{"formula": "In2AlAs2Sb", "sg": "#44", "case": "(010) biaxial strain, ε = +2.4%", "xc": "PBE", "energy relative to the unstrained cell [meV/atom]": 10.31, "mean in-plane stress, positive in tension [GPa]": 2.223}